Calculated properties

Zr3C2S in P63/mmc, Si substituting for C, 1 in 16 | r2SCAN | substitutional energy 2.5 eV
(10-11)-oriented CuCo4 surface in R-3m, d_slab = 8.5 Å | LDA | WF 4.6 eV
Ni2GdO4 in I41/a, Co substituting for Ni, substituted fraction x = 1/8 | PBEsol | lattice parameter along the a axis 5.573 angstrom | c-axis length 9.522 angstrom | average nearest-neighbor distance at the 4-coordinate dopant site 1.833 angstrom | ΔV_atom/V_atom 0.095 %
beta1-trinickel silicide, Ti substituting for Ni, substituted fraction x = 1/24 | MACE-MPA-0 (machine-learned potential) | substitutional energy -0.3 eV
Sn3Te4 in R-3m, neutral Ne in an interstitial position, Sn-rich limit, 28-atom supercell | LDA (remark: doubtful: it includes the strain energy of another functional's geometry) | formation energy 0.4 eV
Cd7MgO8 in P3m1, Au substituting for Cd (site 2 of 3), substituted fraction x = 1/21 | PBEsol (remark: doubtful: the moment doesn't fit the electron count, so bands are partly filled on this k-mesh) | net spin magnetization integrated over the cell 0.752 Bohr magnetons | maximum spin magnetic moment on a single atom 0.232 Bohr magnetons
(1 0 0)-oriented TaHfC2 surface in P4/nmm, d_slab = 4.8 Å | PET-OMat-S (machine-learned potential) | surface energy per unit area 3.3 J/m2
(10-10)-oriented SnIn5 surface in R32, d_slab = 4.9 Å | LDA (remark: doubtful: it includes the strain energy of another functional's geometry) | surface energy per unit area 0.6 J/m2
Sr3NBi in Pm-3m, Ge substituting for N, substituted fraction x = 1/7 | r2SCAN (remark: doubtful) | net spin magnetization integrated over the cell 0.185 Bohr magnetons | maximum spin magnetic moment on a single atom 0.065 Bohr magnetons
D022 TaPd3 in I4/mmm, Mg substituting for Pd (site 1 of 2), 1 in 27 | HSE06 | density of states within about 0.4 eV of the Fermi energy 0.285 states/eV per atom
(1 0 0)-oriented Al5Co2Ta surface in I4/mmm, d_slab = 9.7 Å | r2SCAN+rVV10 | density of states within about 0.2 eV of the Fermi energy 0.372 states/eV per atom | spin polarization near EF -8.63 % | maximum spin magnetic moment on a single atom 1.358 Bohr magnetons
LaAsS in Pnma, neutral As-on-S antisite, 48-atom cell | r2SCAN | average displacement of first-nearest-neighbor atoms away from the defect site 0.053 angstrom | largest atomic shift in the host crystal 0.061 angstrom
Mo3WSe4Te4 in Cm, 2D sheet, 3-layer slab | HLE16 (remark: doubtful) | EA 6.7 eV
In2BaAs2 in P2/m, Se substituting for As (site 2 of 4), x_Se = 12.5% | HSE06 | calculated max. energy gap near EF 0.239 eV | calculated ε(lowest unoccupied) − ε(highest occupied) 0.000 eV
Zr10Ta2AsN11 in P1 | LDA | density of states within about 0.4 eV of the Fermi energy 0.339 states/eV per atom
FeB4 (iron tetraboride) in P63/mmc, (10-10) surface, d_slab = 9.9 Å | PBEsol | WF 5.2 eV